Within r2SCAN, the point defect Va_Si⁰ (site 5 of 7) in GeSi₁₁ in No. 25 (24-atom simulation cell) is found to have a calculated gap between filled and empty levels of 0.000 eV.
Within PBEsol, the (11-20) surface of CdZnSe2 in P3m1 (4.2 Å film) is found to have an electron affinity of 3.70 eV.
Within HSE06@PBE, the (010) surface of GeSi₂N₄ in No. 11 (7.4 Å slab) is found to have a calculated smallest direct gap of 2.248 eV.
Within r2SCAN+D3(BJ), a sheet of InSbSe3 in R3m (1 layer) (remark: doubtful) is found to have an electron affinity of 5.05 eV.
The point defect Zn_Al (site 2 of 4) in ordered AlSe₀.₇₅S₀.₂₅ in No. 156 (1/16 substitution) was studied in PBE+D3 (remark: doubtful: it includes the strain energy of another functional's geometry), where its substitution energy equals 0.97 eV.
Within PBE, the (010) surface of InGa₅As₆ in No. 8 (18.6 Å slab) is found to have an ionization potential of 4.89 eV.
The (110) surface of CsCl-type MgPd (6.8 Å slab) was studied in LDA (VWN), where its density of states within about 0.2 eV of the Fermi level equals 0.389 states/eV per atom.
Within HSE06@PBE, a sheet of WMoO6 in Pm (1 layer) is found to have a calculated band gap of 2.75 eV.
Within PET-OMat-S (machine-learned potential), the point defect As_S in corderoite (Hg₃S₂Cl₂) (1/8 substitution) is found to have a substitution energy of 0.88 eV.
The point defect Va_Pb⁰ (site 2 of 2) in Ca₃La₃Pb₂ in No. 166 (32-atom simulation cell) was studied in r2SCAN, where its mean outward shift of the defect site's first shell of neighbours equals 0.081 Å and its largest shift of a host atom equals 0.089 Å.
Within r2SCAN, the (001) surface of pyrite-type OsSe₂ (8.9 Å slab) is found to have an ionization potential of 4.91 eV.
The point defect Al_Ge (site 5 of 9) in ordered Ge₀.₇₅Si₀.₂₅ in No. 156 (1/27 substitution) was studied in RPBE (remark: doubtful: it includes the strain energy of another functional's geometry), where its substitution energy equals 0.25 eV.